Crystal  Case  Method  Remark  Result
O vacancy with 2 N replacing 2 neighboring O near the a-SiO₂/a-InGaZnO₄ interface (model 2)  0.4 Å deep in a-SiO₂, measured from interface 1  r2SCAN meta-GGA  one site in one model; one charge is only metastable; includes a wider rearrangement of the stack; the same calculation in HSE06 missed its lab check  (0/-1) charge transition level above the VBM of amorphous InGaZnO₄ 3.79 eV; (0/-2) charge transition level above the VBM of amorphous InGaZnO₄ 2.87 eV
complex of one oxygen vacancy and 2 chlorine atoms near the a-Al₂O₃/a-InGaZnO₄ interface  0.6 Å deep in a-Al₂O₃, measured from interface 1  HISS  one site in one model; the same calculation in HSE06 missed its lab check  (+2/0) charge transition level above the VBM of amorphous InGaZnO₄ 1.49 eV